Simulation summary

Formula, Space group, Functional, GH [GPa], Young's modulus (Voigt–Reuss–Hill average) [GPa], νH, Polycrystalline longitudinal sound velocity [km s⁻¹], Polycrystalline shear wave velocity [km s⁻¹], Debye temperature (elastic) [K]
CsLiTa2O6, P4/mmm, SevenNet-l3i5 (machine-learned potential), 96.94, 247.1, 0.275, 6.464, 3.603, 504.2